Computed values

* aqueous reaction Si(NH2)3-NHSiH3 + HF + H3O⁺ (Si–N cleavage, silicon nitride cluster model), extra explicit H2O: 3, etchant: 1 mol/L, preassociated, mechanism: associative: DLPNO-CCSD(T)/CBS//B3LYP-D4 plus ωB97M-V/SMD solvation (remark: this method missed its lab check) Gibbs free energy of the third intermediate (adduct) relative to the separated reactants at 25 °C -165.6 kJ mol⁻¹, ΔG_IM4 relative to the sum of the isolated reactants (adduct, T = 25 °C) -111.0 kJ mol⁻¹, free energy of the fifth transition state (hydrogen transfer) with respect to the isolated reactants at 25 °C -106.8 kJ mol⁻¹, Gibbs free energy of the fifth intermediate (adduct) relative to the separated reactants at 25 °C -124.2 kJ mol⁻¹, ΔG(TS6, Si–N cleavage) vs. separated reactants at 25 °C -106.5 kJ mol⁻¹, Gibbs free energy of the product complex relative to the separated reactants at 25 °C -201.3 kJ mol⁻¹
* amorphous In-Ga oxide (In:Ga = 2:1), O atom (bonded to 2 In and 1 Ga; 3.19 Å from the defect) at an O vacancy (charge +2; the missing O was bonded to 2 In and 2 Ga; nearest metals Ga at 2.2 Å, In at 2.6 Å, In at 2.7 Å, Ga at 2.7 Å and Ga at 3.4 Å): HSE06 on r2SCAN geometries (remark: such values missed their lab check; a learned potential made the glass) ¹⁷O quadrupolar coupling constant C_Q 4.00 MHz
* the reaction CCCCC* → CCC* + C2* on Ir(111): harmonic transition-state theory on r2SCAN+rVV10//rev-vdW-DF2 (remark: the same calculation in rev-vdW-DF2 missed its lab check on barriers) log10 of the rate constant of the forward reaction in s⁻¹ at 200 °C -3.5, log10 of the rate constant of the forward reaction in s⁻¹ at 300 °C -0.7, log10 of the rate constant of the forward reaction in s⁻¹ at 400 °C 1.3, log10(k_rev/s⁻¹) at 300 °C, per site at unit coverages 0.4
* 4H-silicon carbide, Pt-on-C substitution (Pt(C)), 4H, C(k) site, neutral charge state, defect concentration 1×10²⁰ cm⁻³, directionally averaged: HSE06 (partly with r2SCAN force constants) + T-matrix and Boltzmann transport (remark: the same calculation in r2SCAN missed its lab check; from a small supercell, whose images affect the defect strongly) phonon thermal conductivity kph at room temperature for a Casimir length of 20 nm 24.0 W/m·K, phonon thermal conductivity kph at room temperature for a Casimir length of 100 nm 47.1 W/m·K, phonon thermal conductivity kph at room temperature for a Casimir length of 1000 nm 68.4 W/m·K
* amorphous Al2O3 surface with an OH density of 7.2 nm⁻², reaction Mo(CO)6 → Mo(CO)5* + CO at a full inhibitor layer of butyltrihydroxysilane (bound by Si(nBu)(OH)3 + OH* → SiC4H11O3* + H2O; 3.6 per nm²), less one molecule per cell,, 1.11 nm² surface unit cell, gas-phase pressure of 10 Pa: transition-state theory on ωB97M-V//r2SCAN+rVV10 (remark: not checked against measurements; one patch of a glass that a learned potential made; the slab has a lower form; with estimated vibrations) log10 of the site-normalized net reaction rate in s⁻¹ at 150 °C, with competing channels neglected -19.1, log10 of the site-normalized net reaction rate in s⁻¹ at 250 °C, with competing channels neglected -15.4, log10 of the site-normalized net reaction rate in s⁻¹ at 350 °C, with competing channels neglected -12.9
* bare TiN(100) surface, N atom (bonded to 2 C and Hf) of intact adsorbed Hf(NMe2)4, adsorbed at a surface density of 0.86 × 10¹⁴ per cm²: r2SCAN on r2SCAN+rVV10 geometries atoms-in-molecules (AIM) charge on N in the ground state -1.31 e
* aqueous reaction H2F2O2Si2 (SMILES F[Si]1(F)O[SiH2]O1) + H2O → SiF2(OH)(OSiH2OH), in pure water, 1 M undissociated molecules, continuum solvation only: ωB97M-V/SMD//B3LYP-D4 (remark: checked against only a few measurements) free-energy change ΔG from reactants to products at 25 °C -106.8 kJ mol⁻¹, change in electronic energy on reaction -131.2 kJ mol⁻¹
* amorphous oxide with a metal composition of In:Ga:Zn = 1:1:4, O atom (bonded to 1 Ga and 3 Zn at 1.83 to 2.12 Å), non-defective cell, melt-quench realization 2: LAK on r2SCAN geometries (remark: such values missed their lab check; a learned potential made the glass) ¹⁷O quadrupolar coupling constant C_Q -3.12 MHz
* HBr-covered MgO(100) (11.4 HBr/nm², initially bare), A = 1.41 nm² per surface cell: r2SCAN+rVV10 (remark: a rebuilt layer, which a real surface needn't reach; from a provisional projection) mean ICOHP of the intact Mg–O back bonds before modification, for surface Mg bonded to 1 Br of the added atoms -1.38 eV, mean ICOHP of the intact Mg–O back bonds after modification, for surface Mg bonded to 1 added Br -1.34 eV
* wurtzite zinc oxide, vacancy-Ga pair (Va(Zn)–Ga(Zn)), charge -1, atom: O with 1 Ga at 1.81 Å and 2 Zn at 1.92 to 1.93 Å, 1.8 Å from the defect: PBEsol ΔSCF on r2SCAN geometries (remark: such values missed their lab check) O 1s core-electron binding energy shift (ΔCEBE) relative to the pristine lattice -0.59 eV
* Σ9 (114)[1-10] symmetric tilt grain boundary in bcc Nb: DFT-r2SCAN (remark: a lower structure may exist) radius of the largest empty sphere, measured to the nearest atom center 2.00 Å
* AlHF2 adsorbate on Rh(111): RPBE//rev-vdW-DF2 (remark: the same calculation in rev-vdW-DF2 missed its lab check on binding energies; a bond is so stretched that an adsorbate may be little more than its pieces) harmonic ΔG_ads at 200 °C, 10 Pa -0.51 eV, harmonic ΔG_ads at 300 °C, 10 Pa -0.27 eV, harmonic ΔG_ads at 400 °C, 10 Pa -0.03 eV
* a-Ga-Zn-O (cation ratio Ga:Zn = 5:1), Ga atom (bonded to 4 O at 1.81 to 1.96 Å), non-defective cell, melt-quench realization 1: DFT-r2SCAN (remark: such values missed their lab check; a learned potential made the glass) ⁷¹Ga quadrupolar coupling constant C_Q 17.1 MHz, quadrupole asymmetry parameter η 0.67
* amorphous form of Ga2O3, O atom (of a hydroxyl; neighbours Ga at 1.96 Å (which has 4 O), Ga at 2.15 Å (6 O), Ga at 2.25 Å (5 O); H at 0.979 Å; 0.98 Å from the defect) at interstitial H (charge +1; as a hydroxyl; nearest metals Ga at 2.5 Å, Ga at 2.7 Å, Ga at 2.8 Å, Ga at 2.8 Å and Ga at 2.8 Å): HSE06 ΔSCF on r2SCAN geometries (remark: a learned potential made the glass; without the cell's charged background, about 0.2 eV higher per unit of positive charge) ΔBE(O 1s) relative to the O mean in the defect-free film 1.75 eV
* GeSi3 (space group #115), Mn interstitial (Mn(i)), alloy with ordered site occupancies: DFT-r2SCAN distance between Mn and its nearest neighbor Si in the +2 charge state 2.47 Å, distance between Mn and its nearest neighbor Si in the +1 charge state 2.45 Å, distance between Mn and its nearest neighbor Si in the 0 charge state 2.41 Å
* ReGa3 (space group P42/mnm), r2SCAN structure: HSE06 + Boltzmann transport with a constant mean free path (remark: not checked against measurements) three-axis average of the transverse orbital MR at a field-mean free path product of 100 T nm 1.8 %, three-axis average of the transverse orbital MR at a field-mean free path product of 1000 T nm 49 %, longitudinal Lorentz-force magnetoresistance Δρ/ρ0 (three-axis mean, B × mean free path = 100 T nm) 0.98 %, longitudinal Lorentz-force magnetoresistance Δρ/ρ0 (three-axis mean, B × mean free path = 1000 T nm) 24 %